DFT results

Q: What does r2SCAN give for Ti2Si2AsTe (P4mm)?
A: The magnetic moment is 0.00 μB per atom.

Task: estimate the r2SCAN+rVV10 result for ilmenite-type CuVO3 (R-3).
Answer: formation energy -1.97 eV per atom

Task: estimate the r2SCAN+rVV10 result for CaGeAs (P21/c).
Answer: bulk modulus 51 GPa

Task: estimate the r2SCAN result for BaLaPd2 (P21/m).
Answer: shear modulus 15 GPa and Young's modulus 40 GPa